Simulation summary

At the DFT (r2SCAN) level, NaTbO₂ in I4₁/amd shows a formation energy from the elements of -3.10 eV atom⁻¹.

At the BEEF-vdW level, Hg3Cd5S7Se in P3m1 shows a hole conductivity effective mass (directional harmonic mean) of 0.185 m_e.

At the DFT (r2SCAN) level, Zn₇STe₆ in I4̄m2 shows a hole conductivity effective mass (directional harmonic mean) of 0.257 m_e.

At the DFT (r2SCAN) level, CsLiZnTe₂ in I4̄m2 (remark: without LO-TO splitting) shows a highest-frequency Γ mode without LO–TO splitting of 330 cm⁻¹.

According to DFT (r2SCAN), Mg3Ru2In2 in R-3m has an electronic DOS in a window of about ±0.2 eV centered on the Fermi energy of 0.350 states/eV per atom, a Voigt–Reuss–Hill shear modulus of 45.98 GPa, a Young's modulus (Voigt–Reuss–Hill average) of 117.8 GPa, an elastic stiffness coefficient c11 of 185.8 GPa, an elastic stiffness coefficient c12 of 96.42 GPa and an elastic stiffness coefficient c13 of 26.34 GPa.

According to DFT (PBEsol), RbCNS in Pbcm (remark: doubtful) has an electron effective mass of 0.80 m_e.

At the WC level, Y₃Rh₂PdIn₃ in P6̄2m shows an electronic DOS in a window of about ±0.2 eV centered on the Fermi energy of 0.609 states/eV per atom.

According to DFT (r2SCAN), A15 V₃Ga has a volume of 13.5 Å^3/atom.